Computed values

With r2SCAN+rVV10, we obtain for tetragonal tantalum dioxide (100) on hexagonal cobalt(0001) an interfacial work of separation of 1.95 J/m², a shortest interatomic distance across the interface of 2.00 Å and a work function difference (TaO2 minus Co) of -0.48 eV.
With r2SCAN+rVV10 with HSE06 band edges, we obtain for a film of orthorhombic barium iodide (001) on rhombohedral gallium oxide (10-11) a valence band offset ΔE_v (positive if lower in Ga2O3) of 2.70 eV and a conduction band offset ΔE_c (positive if lower in Ga2O3) of 1.96 eV.
Calculations on the La3Sn7/silicon(001) contact with r2SCAN with HSE06 band edges (remark: this method failed its lab check) yield a Schottky barrier height for electrons of 0.31 eV and a Schottky barrier height for holes of 0.81 eV.
With r2SCAN+rVV10 with HSE06 band edges, we obtain for I4/mcm W2B(001) on I-42d ZnSiAs2(100) (remark: this method failed a lab check: a barrier's change between two metals on one substrate) a Schottky barrier height for electrons of 1.36 eV and a Schottky barrier height for holes of 0.34 eV.
Calculations on the In0.8125Ga0.1875As0.5P0.5/indium phosphide interface, (001) orientation, at the in-plane lattice constant of InP with HSE06+SOC yield a conduction band offset ΔE_c (positive if lower in In0.8125Ga0.1875As0.5P0.5) of 0.184 eV, a valence band offset ΔE_v (positive if lower in InP) of 0.262 eV, a calculated bandgap of In0.8125Ga0.1875As0.5P0.5 of 0.938 eV and a calculated bandgap of InP of 1.384 eV.
With r2SCAN with HSE06 band edges, we obtain for the Mo3Ni/amorphous zirconia interface (remark: a learned potential made the glass; doubtful) a Schottky barrier height for holes of 3.834 eV.
With r2SCAN+rVV10 with HSE06 band edges, we obtain for R-3m SrCN2(01-12) on F-43m InSb(110) a valence band offset ΔE_v (positive if lower in InSb) of -1.27 eV and a conduction band offset ΔE_c (positive if lower in InSb) of 3.05 eV.
Calculations on bcc molybdenum(100) on ferroelectric orthorhombic zirconia(100) with r2SCAN+rVV10 yield a shortest interatomic distance across the interface of 2.02 Å and an interface dipole potential of -0.63 eV.